Within HSE06, Pd8Te7Cl (Cm) (close pair) (remark: doubtful: it includes the strain energy of another functional's geometry) is found to have a defect pairing energy (negative when pairing is favourable) of -0.175 eV. Pb2SeBr2 (#166) was studied in r2SCANh, where its calculated E_g equals 2.2 eV. Within MGGAC, lead incorporated on the gallium sublattice in GaAl2P3 (#4) (1 of 4 replaced) is found to have a calculated widest band gap in the vicinity of the Fermi level of 1.361 eV and a calculated HOMO-LUMO gap of 0.000 eV. Within HISS, a La5PAs4(010) slab (#71) (film thickness 9.1 Å) (remark: doubtful: this k-mesh is coarse for a metal) is found to have an IP of 4.0 eV.